Calculated properties

Calculations on the reaction Ta(NMe2)5 → C10H29N5Ta* + H* (by C-H scission, with the H going to the surface's N; Ta(NMe2)5 = pentakis(dimethylamido)tantalum) on clean TiN(100) (1.16 nm² surface unit cell, gas-phase pressure of 10 Pa) with transition-state theory on r2SCAN+rVV10 (remark: this method missed its lab check on sticking probabilities; crowded by its periodic images; with estimated vibrations) yield a lg(A/s⁻¹) for the forward reaction of the adsorbed reactant, T = 250 °C of 14.9 and a lg(k/s⁻¹) for the reaction starting from the adsorbed state, 250 °C of 5.6.
Calculations on the reaction [C2H3O2]* + AlMe2(OiPr) → Me* + [C2H3O2]AlMe(OiPr)* (AlMe2(OiPr) = isopropoxodimethylaluminium) at a full inhibitor layer of acetic acid (bound by AcOH → C2H3O2* + ½ H2; 7.4 per nm²), less one molecule per cell, on bare W(110) (1.48 nm² cell, gas at 10 Pa) with transition-state theory on r2SCAN+rVV10 (remark: not checked against measurements; with estimated vibrations) yield a lg(A/s⁻¹) for the forward reaction of the adsorbed reactant, T = 250 °C of 10.7 and a lg(k/s⁻¹) for the reaction starting from the adsorbed state, 250 °C of -8.7.
With transition-state theory on r2SCAN+rVV10, we obtain for the reaction O-H* + HfCp2Cl2 → O-Hf(C5H5)Cl2* + CpH (HfCp2Cl2 = dichlorobis(cyclopentadienyl)hafnium) at a full inhibitor layer of butanethiol (bound by BuSH + OH* → C4H9S* + H2O; 3.3 per nm²), less one molecule per cell, on amorphous HfO2 with 6.7 OH per nm² (1.19 nm² cell, gas at 10 Pa) (remark: not checked against measurements; from a constrained structure, not a true saddle; one patch of a glass that a learned potential made; with estimated vibrations) a lg(A/s⁻¹) for the forward reaction of the adsorbed reactant, T = 250 °C of 11.6 and a lg(k/s⁻¹) for the reaction starting from the adsorbed state, 250 °C of 0.4.
With transition-state theory on r2SCAN+rVV10, we obtain for the reaction PhCOOH → C7H5O2* + H* (by O-H scission, opening one of the surface's Si-O bonds; PhCOOH = benzoic acid) on amorphous SiO2 with 4.1×10¹⁴ OH/cm² (1.45 nm² surface unit cell, gas-phase pressure of 10 Pa) (remark: this method missed its lab check on sticking probabilities; one patch of a glass that a learned potential made; the slab has a lower form; with estimated vibrations) a lg(A/s⁻¹) for the forward reaction of the adsorbed reactant, T = 250 °C of 14.5 and a lg(k/s⁻¹) for the reaction starting from the adsorbed state, 250 °C of 2.0.
With transition-state theory on r2SCAN+rVV10, we obtain for the reaction O-H* + Ru(EtCp)2 → O-Ru(EtCp)* + EtCpH (Ru(EtCp)2 = bis(ethylcyclopentadienyl)ruthenium) at a full inhibitor layer of aniline (bound by aniline + OH* → C6H6N* + H2O; 3.6 per nm²), less one molecule per cell, on wurtzite-type CoO(0001) surface with a bridging OH coverage of 5.7 nm⁻² (model of the native oxide of Co) (1.40 nm² surface unit cell, gas-phase pressure of 10 Pa) (remark: not checked against measurements; the reference layer relaxed to a lower form; with estimated vibrations) a lg(A/s⁻¹) for the forward reaction of the adsorbed reactant, T = 250 °C of 13.3 and a lg(k/s⁻¹) for the reaction starting from the adsorbed state, 250 °C of -17.6.
Calculations on the reaction O-H* + MoOF4 → O-MoOF3* + HF at a full inhibitor layer of acetic acid (bound by AcOH + OH* → C2H3O2* + H2O; 5.4 per nm²) on amorphous Al2O3 with 7.2 OH per nm² (1.11 nm² cell, gas at 10 Pa) with transition-state theory on r2SCAN+rVV10 (remark: not checked against measurements; an unconfirmed saddle; one patch of a glass that a learned potential made; other bonds change too; the reference layer relaxed to a lower form; the slab has a lower form; with estimated vibrations) yield a lg(A/s⁻¹) for the forward reaction of the adsorbed reactant, T = 400 °C of 13.2.
Calculations on the reaction [C2H3O2]* + Hf(MeCp)2Me(OMe) → Me* + [C2H3O2]Hf(MeCp)2(OMe) (Hf(MeCp)2Me(OMe) = methoxo(methyl)bis(methylcyclopentadienyl)hafnium) at a full inhibitor layer of acetic acid (bound by AcOH + NH2* → C2H3O2* + NH3; 4.3 per nm²), less one molecule per cell, on non-crystalline Si3N4 with 4.3 surface NH2 and 4.3 surface NH per square nanometer (1.16 nm² surface unit cell, gas-phase pressure of 10 Pa) with transition-state theory on r2SCAN+rVV10 (remark: not checked against measurements; an unconfirmed saddle; its edge-sharing tetrahedra may be unusually reactive; one patch of a glass that a learned potential made; the slab has a lower form; with estimated vibrations) yield a lg(A/s⁻¹) for the forward reaction of the adsorbed reactant, T = 250 °C of 9.8 and a lg(k/s⁻¹) for the reaction starting from the adsorbed state, 250 °C of -11.7.
Calculations on the reaction MoCl5 → MoCl4* + Cl* at a full inhibitor layer of acetone (bound by acetone → C3H5O* + ½ H2; 4.6 per nm²) on bare Mo(110) (1.54 nm² cell, gas at 10 Pa) with transition-state theory on r2SCAN+rVV10 (remark: not checked against measurements; each molecule is taken to wait as the bound ion; from a constrained structure, not a true saddle; the adsorbed precursor is ionized, so this holds only at about one per cell; the inhibitors move aside, over an unknown barrier; with estimated vibrations) yield a lg(A/s⁻¹) for the forward reaction of the adsorbed reactant, T = 400 °C of 12.0 and a lg(k/s⁻¹) for the reaction starting from the adsorbed state, 400 °C of 8.8.
Calculations on the reaction O-H* + RuCp2 → O-Ru(C5H5)* + CpH (RuCp2 = bis(cyclopentadienyl)ruthenium) on Cu2O(100) with 5.6 bridging OH per nm² (a model of copper's native oxide) (1.43 nm² cell, gas at 10 Pa) with transition-state theory on r2SCAN+rVV10 (remark: this method missed its lab check on sticking probabilities; with estimated vibrations) yield a lg(A/s⁻¹) for the forward reaction of the adsorbed reactant, T = 250 °C of 12.8 and a lg(k/s⁻¹) for the reaction starting from the adsorbed state, 250 °C of -6.5.
Calculations on the reaction [C4H9S]* + Hf(NO3)4 → NO3* + [C4H9S]Hf(NO3)3 at a full inhibitor layer of butanethiol (bound by BuSH → C4H9S* + ½ H2; 5.7 per nm²), less one molecule per cell, on bare Ru(0001) (1.57 nm² cell, gas at 10 Pa) with transition-state theory on r2SCAN+rVV10 (remark: not checked against measurements; from a constrained structure, not a true saddle; the adsorbed precursor is ionized, so this holds only at about one per cell; the top may be a constrained point on the way into the layer; with estimated vibrations) yield a lg(A/s⁻¹) for the forward reaction of the adsorbed reactant, T = 250 °C of 12.1 and a lg(k/s⁻¹) for the reaction starting from the adsorbed state, 250 °C of 2.8.
Calculations on the reaction Hf(NMe2)4 → Hf(NMe2)3* + NMe2* (Hf(NMe2)4 = tetrakis(dimethylamido)hafnium) at a full inhibitor layer of thiophene (bound by thiophene → C4H3S* + ½ H2; 4.7 per nm²), less one molecule per cell, on clean Cu(111) surface (1.48 nm² surface unit cell, gas-phase pressure of 10 Pa) with transition-state theory on r2SCAN+rVV10 (remark: not checked against measurements; a surface atom is drawn up, over an unknown barrier; an unconfirmed saddle; the inhibitors move aside, over an unknown barrier; with estimated vibrations) yield a lg(A/s⁻¹) for the forward reaction of the adsorbed reactant, T = 250 °C of 9.9 and a lg(k/s⁻¹) for the reaction starting from the adsorbed state, 250 °C of -10.5.